Simulation summary

When Mn2CoGa in P4mm (on the lattice of Mn2CoAl) is calculated with r²SCAN, the lowest zone-center optical phonon frequency (negative if imaginary) is 179.5 1/cm.